Calculated properties

Task: estimate the r²SCAN+rVV10 result for Co(i) in MgCdZn2Se4 in I-42m, tetragonal.
Answer: excess volume of the cell with one added Co atom over the pristine cell 15.5 Å^3 and change in the cell's net magnetic moment due to a single cobalt interstitial 1.07 μB

Q: What does r2SCAN give for interstitial Co in Fe5B2 in Cmmm (remark: with one B atom pushed out of its site)?
A: The excess volume of the cell with one added Co atom over the pristine cell is 16.1 Å^3.